DFT results

At the RPBE level, a single Ga adatom on Cu(100) (remark: the same calculation in r2SCAN+rVV10 missed its lab check on barriers) shows a hopping diffusion barrier in the easiest direction of 0.323 eV and a barrier for exchange with a surface atom of 0.651 eV.